Crystal, Space group, System, experiment, Functional, Remark, Result
B1 Ni1 Ta1, "Cmcm, #63", -, -, r2SCAN meta-GGA, -, unit cell dimension a 3.268 Å; b lattice parameter 13.23 Å; c 3.055 Å; mass density 12.60 g/cm³; average nearest-neighbor distance 2.138 Å; smallest interatomic separation 1.791 Å
Al1 Co2 Si2, "P-3m1, #164", "Be_Si, 8.33% Be", -, r2SCAN meta-GGA, -, "unit cell dimension a 3.888 Å; c 4.578 Å; doped-site bond distance d_avg, averaged over the 11 nearest neighbours 2.521 Å; volume change per atom -0.423 %"
Co2 Fe2 Mn1 Ni7, "P-4m2, #115", -, -, GGA-PBEsol, -, unit cell dimension a 3.505 Å; c 10.41 Å
K3NaCu2P2, Pm, "Rb substituting for K (site 2 of 3), 1 in 12", -, r2SCAN meta-GGA, -, "unit cell dimension a 6.058 Å; b lattice parameter 5.531 Å; c 6.147 Å; doped-site bond distance d_avg, averaged over the 15 nearest neighbours 3.534 Å; volume change per atom 1.415 %"
Br1 O4 Y3, "Cmcm, #63", "Cl_Br, 1 in 4", -, HSE06 hybrid DFT, -, "unit cell dimension a 4.053 Å; b lattice parameter 11.67 Å; c 11.59 Å; doped-site bond distance d_avg, averaged over the 24 nearest neighbours 3.594 Å; volume change per atom -0.444 %"
Hf5 In2, "P-1, #2", "Ga_In, 1 in 8", -, GGA-PBEsol, -, "unit cell dimension a 3.103 Å; b lattice parameter 6.919 Å; c 7.626 Å; doped-site bond distance d_avg, averaged over the 12 nearest neighbours 3.079 Å; volume change per atom -1.014 %"
CaLaAsSe, R3m, -, -, r2SCAN meta-GGA, -, unit cell dimension a 4.333 Å; c 20.95 Å
Sr3In8Sn3, C2/m, -, -, GGA-PBEsol, -, unit cell dimension a 14.97 Å; b lattice parameter 11.16 Å; c 4.982 Å
chalcopyrite CuBS2, -, "Sb_Cu, 1 in 8", -, r2SCAN meta-GGA, -, unit cell dimension a 5.116 Å; c 8.980 Å; volume change per atom 4.409 %
O4 Ti1 V1, "Pca21, #29", -, -, HSE06 hybrid DFT, "doubtful: the cells may differ in a second way, such as a distortion that only some of them made, so their differences needn't come from the stated change", unit cell dimension a 5.063 Å; b lattice parameter 5.430 Å; c 9.075 Å
Ag1 Au5 Sb1, "P4/mmm, #123", "Si_Sb, 1 in 4", -, r2SCAN meta-GGA, -, "unit cell dimension a 4.162 Å; c 7.765 Å; doped-site bond distance d_avg, averaged over the 8 nearest neighbours 2.642 Å; volume change per atom -2.275 %"
Nb1 Si1 Y1, "P4/nmm, #129", "Ta_Nb, 1 in 8", -, r2SCAN meta-GGA, -, "unit cell dimension a 4.015 Å; c 7.750 Å; doped-site bond distance d_avg, averaged over the 8 nearest neighbours 2.780 Å; volume change per atom -0.098 %"
Ge11 Pb1 Rh16 Si4, "Cm, #8", -, -, r2SCAN meta-GGA, -, unit cell dimension a 11.32 Å; b lattice parameter 13.24 Å; c 8.563 Å
Hf2TiPt2Ni2As4, Pm, "Pd substituting for Ni (9-fold site), 1 in 6", -, r2SCAN meta-GGA, -, "unit cell dimension a 6.421 Å; b lattice parameter 3.841 Å; c 7.422 Å; doped-site bond distance d_avg, averaged over the 9 nearest neighbours 2.667 Å; volume change per atom 0.957 %"
Mg3 Zr2, "R-3m, #166", "Ti_Zr, 1 in 14", -, r2SCAN meta-GGA, -, "unit cell dimension a 3.214 Å; c 38.72 Å; doped-site bond distance d_avg, averaged over the 12 nearest neighbours 3.137 Å; volume change per atom -1.029 %"
T′-lanthanum cuprate, -, -, "a = 3.81, c = 13.18 Å (tetragonal)", GGA-PBEsol, -, unit cell dimension a 3.959 Å; c 12.51 Å
Pt2CuZn, P4/mmm, -, -, r2SCAN meta-GGA, -, unit cell dimension a 3.966 Å; c 3.509 Å
Ge1 Ta1 Ti1, "P31m, #157", "Zr_Ti, 1 in 9", -, r2SCAN meta-GGA, -, "unit cell dimension a 6.921 Å; c 3.590 Å; doped-site bond distance d_avg, averaged over the 12 nearest neighbours 2.918 Å; volume change per atom 1.589 %"
In5Ga3P4As4, Cm, -, -, r2SCAN meta-GGA, -, unit cell dimension a 27.11 Å; b lattice parameter 4.132 Å; c 7.152 Å
Zr8Au, I4/mmm, -, -, r2SCAN meta-GGA, -, unit cell dimension a 9.615 Å; c 4.344 Å; mass density 7.664 g/cm³; average nearest-neighbor distance 3.132 Å; smallest interatomic separation 3.131 Å
Au3 Nb1 Zr4, "P4/mmm, #123", "Sc_Nb, 1 in 4", -, r2SCAN meta-GGA, -, "unit cell dimension a 3.368 Å; c 14.20 Å; doped-site bond distance d_avg, averaged over the 8 nearest neighbours 3.020 Å; volume change per atom 0.877 %"
N1 Ti3 Zr1, "Pm-3m, #221", -, -, r2SCAN meta-GGA, -, unit cell dimension a 4.240 Å
As4 Ca2 Cu3 Mg1, "P-4m2, #115", "Zn_Cu (4-fold site), 1 in 12", -, r2SCAN meta-GGA, -, "unit cell dimension a 4.290 Å; c 10.28 Å; doped-site bond distance d_avg, averaged over the 4 nearest neighbours 2.614 Å; volume change per atom 1.311 %"
O1-nickel dioxide, -, "Be_Ni, 1 in 9", -, r2SCAN+D3(BJ), -, "unit cell dimension a 2.768 Å; doped-site bond distance d_avg, averaged over the 6 nearest neighbours 1.813 Å; volume change per atom -4.176 %"